Compound & Space group & System & Functional & a$_{iso}$(¹⁴N) [MHz] & Nitrogen-14 anisotropic hyperfine parameter (A∥ − a)/2 [MHz] & ¹⁴N quadrupole coupling constant e²qQ/h [MHz] & EFG asymmetry (V$_{xx}$ − V$_{yy}$)/V$_{zz}$ & Atomic spin population (Voronoi partitioning) [electrons] & s contribution to the site's PAW-sphere spin magnetisation [electrons] \\
\hline
wurtzite AlN & P63mc & Be on Al's site next to Ti on Al's site, charge +1, spin 1/2, about Cs symmetry, nucleus: N with 4 Al at 1.89 to 1.90 Å, 2.89 Å from the atom with the most spin, mean of 2 alike & HSE06 & 3.50 & 2.48 & 0.20 & 0.48 & 0.043 & 0.002 \\